PBEsol on HSE06 geometries run on monoclinic O2Zr in P2_1/c, no. 14, oxygen divacancy, charge +1, spin 1/2, on the O site with 4 Zr at a mean 2.21 Å and the O site with 3 Zr at a mean 2.09 Å, about C1 symmetry, nucleus: Zr with 5 O at 2.03 to 2.23 Å, 3.47 Å from the atom with the most spin (remark: hardly checked against measurements for such a metal; the orbital term is left out, and may be large; the isotropic part lacks core polarization) finished: axial ⁹¹Zr hyperfine coupling b (A∥ = a + 2b) = -10.7 MHz
DFT-HSE06 run on HfO4Zr in Pc, no. 7, hafnium vacancy, polar orthorhombic phase, Hf and Zr in alternate (001) planes, charge -1, spin 1/2, about C1 symmetry, nucleus: Zr with 7 O at 2.05 to 2.33 Å, 4.18 Å from the atom with the most spin (remark: the state is in doubt; the isotropic part lacks core polarization) finished: axial ⁹¹Zr hyperfine coupling b (A∥ = a + 2b) = -0.17 MHz
r²SCAN on HSE06 geometries run on ZrSiO4 in I41/amd, vacancy of Zr, charge +1, spin 1/2, about C1 symmetry, nucleus: Zr with 8 O at 2.09 to 2.30 Å, 4.21 Å from the atom with the most spin (remark: the state is in doubt; the isotropic part lacks core polarization; in a test radical the isotropic part was over 25% off the all-electron value) finished: axial ⁹¹Zr hyperfine coupling b (A∥ = a + 2b) = -0.18 MHz